Simulation summary

compound & system & functional & remark & result \\
\hline
a-InGaZnO4 model prepared by cooling at 3 K/ps & Ga atom (bonded to 4 O; 2.72 Å from the defect) at interstitial H (charge -1; as H on metal; nearest metals In at 1.8 Å, Ga at 2.7 Å, Zn at 2.9 Å, Ga at 2.9 Å and In at 2.9 Å) & LAK on r2SCAN geometries & such values missed their lab check; a learned potential made the glass; usually not the lowest form at this charge; includes a lasting rearrangement of the glass & ⁷¹Ga QCC (C_Q) 31.5 MHz \\
amorphous oxide of Ga and Zn in the atomic ratio 5:1 & Ga atom (neighbours O at 1.82, 1.89, 1.91 and 1.92 Å; nearest metal Ga at 3.11 Å; 1.91 Å from the defect) at an O vacancy (charge +2; the missing O was bonded to 4 Ga; nearest metals Ga at 1.9 Å, Ga at 2.1 Å, Ga at 2.2 Å, Ga at 2.4 Å and Ga at 3.6 Å) & LAK on r2SCAN geometries & such values missed their lab check; a learned potential made the glass & ⁷¹Ga QCC (C_Q) -20.9 MHz; ηQ 0.32 \\
amorphous In-Ga-Zn oxide (In:Ga:Zn = 1:3:6) & Ga atom (bonded to 4 O; 3.07 Å from the defect) at an O vacancy (charge +2; the missing O was bonded to 1 In, 2 Ga and 1 Zn; nearest metals Zn at 2.3 Å, In at 2.6 Å, Ga at 2.8 Å, Ga at 2.9 Å and Ga at 3.1 Å) & HSE06 on r2SCAN geometries & such values missed their lab check; a learned potential made the glass; the sign means little, as η is near 1 & ⁷¹Ga QCC (C_Q) 9.9 MHz \\
amorphous oxide of Ga and Zn in the atomic ratio 1:1 & Ga atom (bonded to 5 O at 1.89 to 2.01 Å), quenched sample no. 2, free of defects & LAK on r2SCAN geometries & such values missed their lab check; a learned potential made the glass & ⁷¹Ga QCC (C_Q) 22.8 MHz \\
amorphous Ga2O3 & Ga atom (bonded to 5 O at 1.81 to 2.04 Å), quenched sample no. 2, free of defects & r²SCAN & such values missed their lab check; a learned potential made the glass & ⁷¹Ga QCC (C_Q) -26.9 MHz; ηQ 0.53 \\
amorphous phase of In-Ga-Zn-O with 1:3:2 cation stoichiometry & Ga atom (bonded to 5 O at 1.86 to 2.02 Å), quenched sample no. 3, free of defects & r2SCAN with semicore states & such values missed their lab check; a learned potential made the glass & ⁷¹Ga QCC (C_Q) 25.3 MHz \\
amorphous phase of In-Ga-Zn-O with 2:2:1 cation stoichiometry & Ga atom (bonded to 4 O; 2.68 Å from the defect) at interstitial H (charge -1; as a hydroxyl; nearest metals Ga at 2.7 Å, In at 2.7 Å, In at 2.8 Å, In at 2.9 Å and In at 3.1 Å) & LAK on r2SCAN geometries & such values missed their lab check; a learned potential made the glass; metals trap two of the electrons, and in HSE06 such forms are almost never as stable as charge +1 & ⁷¹Ga QCC (C_Q) -14.4 MHz \\
amorphous phase of In-Ga-Zn-O with 4:2:3 cation stoichiometry & Ga atom (bonded to 4 O at 1.81 to 1.92 Å) (the higher in coupling of 2 such), quenched sample no. 4, free of defects & LAK on r2SCAN geometries & such values missed their lab check; a learned potential made the glass & ⁷¹Ga QCC (C_Q) 20.4 MHz \\
amorphous phase of In-Ga-Zn-O with 1:4:1 cation stoichiometry & Ga atom (bonded to 5 O at 1.87 to 2.09 Å), quenched sample no. 2, free of defects & LAK on r2SCAN geometries & such values missed their lab check; a learned potential made the glass & ⁷¹Ga QCC (C_Q) 17.2 MHz \\
amorphous phase of In-Ga-Zn-O with 2:1:2 cation stoichiometry & Ga atom (bonded to 5 O; 3.26 Å from the defect) at interstitial H (charge -1; as H on metal; nearest metals Ga at 1.7 Å, Ga at 1.8 Å, In at 2.7 Å, Zn at 3.0 Å and Ga at 3.3 Å) & LAK on r2SCAN geometries & such values missed their lab check; a learned potential made the glass; usually not the lowest form at this charge & ⁷¹Ga QCC (C_Q) 9.1 MHz \\
amorphous phase of In-Ga-Zn-O with 2:1:1 cation stoichiometry & Ga atom (bonded to 4 O at 1.81 to 1.92 Å) (the higher in coupling of 2 such), quenched sample no. 5, free of defects & HSE06 on r2SCAN geometries & such values missed their lab check; a learned potential made the glass & ⁷¹Ga QCC (C_Q) 15.2 MHz \\